DFT results

When cubic AlSb(111)A on top of rhombohedral SnSb2Te4(0001), coincidence cell 2 is calculated with r2SCAN+rVV10, the work of separation is 0.489 J/m2, the shortest nearest-neighbour distance across the interface is 2.81 Å and the interfacial dipole energy is 0.0959 eV.
We ran r2SCAN+rVV10 with HSE06 band edges on Immm CsO(011) on P42/mnm SnO2(100) and found that its band offset VBM(CsO) − VBM(SnO2) is 2.95 eV and its band offset CBM(CsO) − CBM(SnO2) is 3.32 eV.
When trigonal SnSe2(0001) on top of cubic ZnSe(111)A is calculated with r2SCAN+rVV10, the work of separation is 0.429 J/m2, the shortest nearest-neighbour distance across the interface is 2.68 Å and the interfacial dipole energy is 0.182 eV.
We ran HSE06 on ditellurium pentoxide (space group P2_1) and found that its calculated band-gap energy is 3.2 eV.
We ran r2SCAN+rVV10 with HSE06 band edges on a GaTe/PtTe2 van der Waals heterostructure (remark: this method failed a lab check: barrier for holes) and found that its band offset VBM(PtTe2) − VBM(GaTe) is 1.15 eV.
We ran r2SCAN+rVV10 with HSE06 band edges on Fm-3m LaS(100) on I-42d CdSnP2(100) (remark: this method failed a lab check: a barrier's change between two metals on one substrate) and found that its Schottky barrier height for electrons is 0.761 eV and its Schottky barrier height for holes is 0.438 eV.
We ran r2SCAN+rVV10 on cubic CdS(110) on top of tetragonal HgCdTe2(100) [zincblende (110)] and found that its work of separation is 0.279 J/m2, its shortest nearest-neighbour distance across the interface is 2.54 Å and its interfacial dipole energy is 0.554 eV.
When an orthorhombic ZrTe5(021) contact on tetragonal BAsO4(100) is calculated with r2SCAN+rVV10 with HSE06 band edges (remark: this method failed a lab check: a barrier's change between two metals on one substrate), the Schottky barrier height for electrons is 1.52 eV and the Schottky barrier height for holes is 5.23 eV.
When cubic TiN(100) on top of monoclinic VS4(010) is calculated with r2SCAN+rVV10 (remark: this method failed a lab check: work of separation), the work of separation is 0.534 J/m2.
When I41/amd ZrSiO4(110) on R-3 ZnSnF6(11-20) is calculated with r2SCAN+rVV10 with HSE06 band edges, the band offset VBM(ZrSiO4) − VBM(ZnSnF6) is 1.57 eV and the band offset CBM(ZrSiO4) − CBM(ZnSnF6) is 1.73 eV.
When Im-3m Mo(111) on P63/mmc La(0001) is calculated with r2SCAN+rVV10, the work of separation is 2.98 J/m2, the shortest nearest-neighbour distance across the interface is 2.60 Å and the work function difference (Mo minus La) is 0.580 eV.
When the (110) surface of CoMn (space group Pm-3m) is calculated with r²SCAN, the surface energy σ is 2.4 J/m2.